Calculated properties

| formula | symmetry | method | net magnetic moment μ [μ_B/atom] |
|---|---|---|---|
| K4HfWP4 | I222 | r2SCAN+rVV10 | 0.00 |
| BiPdTh | F4̄3m, No. 216 | r2SCAN+rVV10 | 0.00 |
| Na3H3Se2S | P3m1 | r²SCAN | 0.00 |
| CoSrP | P6₃/mmc, No. 194 | r²SCAN | 0.00 |
| SnRhHf | P6̄2m, No. 189 | r²SCAN | 0.00 |
| LaScZr | R3m | r²SCAN | 0.00 |
| Ni3FeO4 | C2/m | r2SCAN+U | 0.25 |
| KScOsO6 | F-43m | r²SCAN | 0.00 |
| NbZrYN₃ | P3m1, No. 156 | r2SCAN+rVV10 | 0.00 |
| Zr6FeBi2 | P-62m | r²SCAN | 0.00 |
| AgAuBr4 | I4/mcm | r2SCAN+rVV10 | 0.00 |
| AlZnTa | Imma, No. 74 | PBE | 0.00 |
| Cs2LiInCl6 | Fm-3m | r2SCAN+rVV10 | 0.00 |
| NiCdO₃ | R3̄, No. 148 | PBE | 0.00 |
| RbZnAlP2 | I-4m2 | r²SCAN | 0.00 |
| BiSb₂Te | P3̄m1, No. 164 | r²SCAN | 0.00 |
| Hf2NbIn | Fm-3m | r2SCAN+rVV10 | 0.00 |
| TaNbC2 | R3m | r²SCAN | 0.00 |
| In₂Tl₄CaSr | I4/mmm, No. 139 | r²SCAN | 0.00 |
| GaCr₂Sc | Fm3̄m, No. 225 | r2SCAN+rVV10 | 0.00 |
| RhCoFe₂ | Fm3̄m, No. 225 | PBE | 2.17 |
| IrYC₂ | Amm2, No. 38 | r²SCAN | 0.00 |
| HfBH | R3̄m, No. 166 | PBEsol | 0.00 |
| wurtzite gallium phosphide | - | HSE06 | 0.00 |